First-principles data

MnFeSi2 in P21 | DFT-PBEsol | lattice constant a 4.433 Å | lattice constant b 4.433 Å | lattice constant c 4.436 Å | density 6.361 g/cm³ | mean distance to the nearest neighbour 2.256 Å | β of the conventional cell 90.23 °
rhombohedral TiTa5C3 in #146 | DFT (r2SCAN) | lattice constant a 5.367 Å | lattice constant c 14.80 Å
trigonal Ba3Cu4P4 in #164 | DFT (r2SCAN) | lattice constant a 4.086 Å | lattice constant c 16.68 Å
CsFeF4 in Pbcm, Co substituting for Fe, 12.5% Co | DFT-PBEsol (remark: not the ground state) | lattice constant a 6.427 Å | lattice constant b 7.801 Å | lattice constant c 7.881 Å | mean distance from the doped site to its 6 nearest neighbours 1.946 Å | change in volume per atom -0.435 %
V2Te3, substitutional Bi impurity at the Te site (Bi_Te) (site 1 of 3) in a sheet, dopant: Bi, 16.7% | DFT (r2SCAN) | lattice constant a 3.351 Å | lattice constant b 19.36 Å | height between the outermost atoms 4.683 Å | mean distance from the doped site to its 3 nearest neighbours 2.862 Å | change in area per atom -1.842 %
Co2AgAl4 in R-3m | DFT-PBEsol | lattice constant a 2.783 Å | lattice constant c 43.08 Å | density 5.755 g/cm³ | mean distance to the nearest neighbour 2.478 Å | shortest distance between two atoms 2.423 Å
A15 Ti3Ir in Pm-3n, Ga substituting for Ti, 1 in 24 | DFT (r2SCAN) | lattice constant a 4.989 Å | mean distance from the doped site to its 14 nearest neighbours 2.891 Å | change in volume per atom -0.433 %
tetragonal BaGa in #139, substitutional Sn impurity at the Ga site (Sn_Ga), dopant: Sn, 6.25% | DFT (r2SCAN) | lattice constant a 7.481 Å | lattice constant c 9.342 Å | mean distance from the doped site to its 2 nearest neighbours 2.822 Å | change in volume per atom 1.613 %
tetragonal Ta4CoP in #124 | DFT (r2SCAN) | lattice constant a 6.110 Å | lattice constant c 4.965 Å
B11 TiAu in P4/nmm, Hf substituting for Au, 1 in 16 | DFT (r2SCAN) | lattice constant a 3.345 Å | lattice constant c 6.069 Å | mean distance from the doped site to its 14 nearest neighbours 3.020 Å | change in volume per atom 0.863 %
PtIn2 in Fm-3m, Na substituting for In, 1 in 16 | DFT (r2SCAN) | lattice constant a 6.412 Å | mean distance from the doped site to its 4 nearest neighbours 2.865 Å | change in volume per atom 0.404 %
hexagonal Pt5In in #189 | DFT (r2SCAN) | lattice constant a 4.875 Å | lattice constant c 4.659 Å
β-molybdenum disilicide | DFT (r2SCAN) | lattice constant a 4.586 Å | lattice constant c 6.581 Å; vs expt.: a = 4.596, c = 6.55 Å (β, CrSi2 type)
cubic Ti3Ge in #223 | DFT (r2SCAN) | lattice constant a 5.032 Å
rhombohedral Sc4Ir2In in #166 | DFT (r2SCAN) | lattice constant a 4.668 Å | lattice constant c 22.19 Å
K2YScTe4 in P2/m, Br substituting for Te (next to 3 K, 1 Sc and 2 Y), 1 in 16 | DFT (r2SCAN) | lattice constant a 7.612 Å | lattice constant b 4.375 Å | lattice constant c 8.524 Å | mean distance from the doped site to its 6 nearest neighbours 3.304 Å | change in volume per atom -0.969 %